Calculated properties

formula & space group & case & theory & remark & result \\
\hline
GaRhO3 & R-3, No. 148 & - & r²SCAN & without LO-TO splitting & top zone-centre optical mode 676 1/cm \\
indium monoselenide & I4/mmm, No. 139 & p-type conduction & r²SCAN+SOC & The undoped crystal's own electrons and holes change the coefficient by 10 μV/K or more up to 10²⁰ per cm³ at 300 K, up to 10²⁰ at 600 K and up to 10²⁰ at 900 K, and the second set's often at heavier doping and lower temperature too. Those values, of which some even have their sign reversed, hang on the overlap, and on giving electrons and holes the same relaxation time. r2SCAN can close a real gap. HSE06 gives these bands a gap of 0.13 eV & Seebeck coefficient α for a doping density of 1e+18/cm³ at 600 K -19 uV/K; Seebeck coefficient α for a doping density of 1e+19/cm³ at 600 K -12 uV/K; Seebeck coefficient α for a doping density of 1e+20/cm³ at 600 K 54 uV/K; Seebeck coefficient α for a doping density of 1e+21/cm³ at 600 K 74 uV/K \\
Na3AlP2 & Ibam, No. 72 & - & r²SCAN & - & square root of the 1D mean-square displacement of Na at 0 K 7.8 pm; square root of the 1D mean-square displacement of Na at 300 K 16.9 pm; square root of the 1D mean-square displacement of Al at 0 K 5.3 pm; square root of the 1D mean-square displacement of Al at 300 K 9.9 pm; square root of the 1D mean-square displacement of P at 0 K 5.5 pm; square root of the 1D mean-square displacement of P at 300 K 10.7 pm \\
BiSc(BO3)2 & R-3, No. 148 & at 600 K & r²SCAN & - & wavenumber below which modes carry 50% of the heat in a polycrystal with 100 nm grains 76 1/cm; wavenumber below which modes carry 90% of the heat in a polycrystal with 100 nm grains 346 1/cm \\
CuAlSnSe4 & I-4, No. 82 & p-type conduction & HSE06+SOC & - & Seebeck coefficient α for a doping density of 1e+18/cm³ at 300 K 497 uV/K; Seebeck coefficient α for a doping density of 1e+19/cm³ at 300 K 309 uV/K; Seebeck coefficient α for a doping density of 1e+20/cm³ at 300 K 159 uV/K; Seebeck coefficient α for a doping density of 1e+21/cm³ at 300 K 65 uV/K \\
Ba3Si4 & P4_2/mnm, No. 136 & - & r²SCAN & may be too low, without LO-TO splitting & phonon cutoff frequency 449 1/cm \\
K2AgBi & Cmcm & holes & HSE06+SOC & - & Seebeck coefficient α for a doping density of 1e+18/cm³ at 900 K 685 uV/K; Seebeck coefficient α for a doping density of 1e+19/cm³ at 900 K 554 uV/K; Seebeck coefficient α for a doping density of 1e+20/cm³ at 900 K 357 uV/K; Seebeck coefficient α for a doping density of 1e+21/cm³ at 900 K 166 uV/K \\
Pb3Zn3WO6(PO4)2 & P321, No. 150 & - & r²SCAN & - & longitudinal e_max 0.60 C/m²; effective d33 along the optimum direction 9.3 pC/N; maximum shear piezoelectric coefficient d 18.7 pC/N; absolute value of the hydrostatic piezoelectric charge coefficient 0.0 pC/N; largest longitudinal piezoelectric voltage constant 42.2 mV m/N; largest squared electromechanical coupling coefficient for thickness vibration 1.4 % \\
scandium aluminate perovskite & Pnma, No. 62 & - & r²SCAN & - & Fröhlich coupling constant αh 3.2; electron polaron coupling constant α 5.1 \\
half-Heusler MgAuSn & F-43m & - & r²SCAN & - & bulk resistivity at room temperature 7.4 uOhm cm \\
SrGaWO5 & C2/c & - & r²SCAN+U & has imaginary modes & most negative vibrational frequency of the lattice -170 1/cm; phonon cutoff frequency 857 1/cm \\
monoclinic iron(III) phosphate & - & - & r²SCAN+U and HSE06 & - & wavenumber of the most intense infrared band 1047 1/cm; integrated intensity of the strongest infrared absorption band 1232 km/mol; sum of IR intensities 6775 km/mol; maximum polar-mode LO frequency ωLO 1241 1/cm \\
thallium trifluoride & Pnma, No. 62 & p-type conduction & r²SCAN+SOC & The holes are so heavy that they may hop rather than move in bands, which the calculation assumes & Seebeck coefficient α for a doping density of 1e+18/cm³ at 900 K 904 uV/K; Seebeck coefficient α for a doping density of 1e+19/cm³ at 900 K 706 uV/K; Seebeck coefficient α for a doping density of 1e+20/cm³ at 900 K 508 uV/K; Seebeck coefficient α for a doping density of 1e+21/cm³ at 900 K 309 uV/K \\
orthorhombic Li2NiO2 & - & n-type conduction & r²SCAN+U+SOC & - & Seebeck coefficient α for a doping density of 1e+18/cm³ at 900 K -798 uV/K; Seebeck coefficient α for a doping density of 1e+19/cm³ at 900 K -599 uV/K; Seebeck coefficient α for a doping density of 1e+20/cm³ at 900 K -402 uV/K; Seebeck coefficient α for a doping density of 1e+21/cm³ at 900 K -213 uV/K \\
pyrite-type magnesium ditelluride & - & Mg(2p3/2) photoemission peak & HSE & - & binding energy EB (E_VBM = 0) 49.85 eV \\
InGeSe & R-3m, No. 166 & p-type conduction & r²SCAN+SOC & The undoped crystal's own electrons and holes change the coefficient by 10 μV/K or more up to 10¹⁸ per cm³ at 600 K and up to 10¹⁹ at 900 K, and the second set's often at heavier doping and lower temperature too. Those values hang on the gap, and on giving electrons and holes the same relaxation time. r2SCAN usually makes a gap too narrow. HSE06 gives these bands a gap of 0.72 eV & peak relaxation-time-normalized power factor at 300 K 4.9 ×10¹⁰ W/(m K² s); peak relaxation-time-normalized power factor at 600 K 12 ×10¹⁰ W/(m K² s); peak relaxation-time-normalized power factor at 900 K 19 ×10¹⁰ W/(m K² s) \\